First-principles data

WRh₂Ni (I4/mmm) by AM05 (remark: doubtful: it includes the strain energy of another functional's geometry) => formation energy -0.20 eV atom⁻¹
LiBa2CuO4 (P4/mmm) by HSE06 hybrid DFT => formation energy -1.86 eV atom⁻¹